Compound  Symmetry  Method  CIE 1976 lightness  a* value  CIELAB b*  Chroma in the CIE L*a*b* colour space
La2NiGeN  P21/m, No. 11  r²SCAN  69  -1  3  3